DFT results

ordered Sc₀.₅Ga₀.₅N (space group #156) (uniaxial [11̄00] strain of -1.5%) was studied in DD-r²SCANH, where its computed band gap equals 3.66 eV.

SnCaF₆ (space group #149) was studied in QSGW, where its computed band gap equals 12.05 eV.

Sr2CaMg6N6 (space group P-31m) was studied in WC (remark: doubtful: it includes the strain energy of another functional's geometry), where its energy of mixing from SrMg2N2 and CaMg2N2 in the P-3m1 structure equals 7.787 meV/atom.

Within r2SCAN, TiRb₂Cl₄Br₂ (space group #139) (under biaxial strain of +1.6% in the (001) plane) is found to have a volume of 30.0 Å³/atom.

LaSbS₂F₂ (space group #31) (under biaxial strain of +1.5% in the (001) plane) was studied in HSE06, where its computed smallest direct gap equals 2.486 eV.

Within HSE12s, ZnRuLaB₂ (space group #119) is found to have an elastic constant C33 of 171.3 GPa, an elastic constant C44 of 56.20 GPa, a Poisson's ratio (Hill average) of 0.252, a longitudinal speed of sound in a polycrystal of 5.230 km/s, a transverse speed of sound in a polycrystal of 3.011 km/s and an elastic Debye temperature of 403.8 K.

Mn2FeAl3 (space group P4/mmm) was studied in PBEsol+SOC, where its net moment equals 0.69 μB/atom.

Within PET-OMAD-S (machine-learned potential), Ti2ZrC (space group P63/mmc) is found to have a volume of 15.2 Å³/atom.